Calculated properties

- m-hafnium(IV) oxide, hafnium-site silicon, defect charge -2, conc. 1E20 cm-3, w/o free-carrier scattering, directional avg.: PBEsol (partly with r²SCAN force constants) + T-matrix and Boltzmann transport (remark: the same calculation in r2SCAN missed its lab check on dopants that give free carriers; the host's anharmonic force constants fit less well than usual) phonon thermal conductivity at room temperature with the defect's mass mismatch but unchanged force constants 12.3 W m⁻¹ K⁻¹
- bare TiN(100) surface, reaction [C2H3O2]* + Mo(C6H6)2 → [C2H3O2]Mo(C6H6)* + C6H6 at a full inhibitor layer of acetic acid (bound by AcOH → C2H3O2* + ½ H2; 5.6 per nm²), less one molecule per cell,, cell footprint 1.78 nm², gas pressure set to 10 Pa: transition-state theory on rev-vdW-DF2//r²SCAN+rVV10 (remark: not checked against measurements; its electronic state is in doubt; with estimated vibrations) E$_{a}$,des of the gaseous product at 250 °C (Arrhenius) 0.29 eV, log10 of the desorption rate constant of the gaseous product in s⁻¹ at 250 °C 13.0